First-principles data

Formula; System; Method; Remark; Result
V + Tc system (two neutral atoms in free space); lowest electronic state found, classical scattering by the repulsive part of the potential, Tc striking V at rest, by laboratory energy; scalar-relativistic r²SCAN; not checked against measurements; "stopping cross section due to elastic nuclear collisions at 292 eV 460 eV Å²; stopping cross section due to elastic nuclear collisions at 877 eV 915 eV Å²; stopping cross section due to elastic nuclear collisions at 2922 eV 1760 eV Å²; stopping cross section due to elastic nuclear collisions at 8766 eV 2720 eV Å²"
the gas-phase dissociation AlMe(NMe2) → Al(NMe2) + CH3; -; PBE0-D3(BJ)//ωB97X-D3(BJ); not checked against measurements; bond dissociation energy at 0 K 1.75 eV